Simulation summary

BaTaP2 [R-3m, no. 166]; DFT-PBEsol (remark: without LO-TO splitting); ω_max(Γ) 356 cm⁻¹
K5AgO2Se [P4/mmm, no. 123]; HISS (remark: without LO-TO splitting); ω_max(Γ) 548 cm⁻¹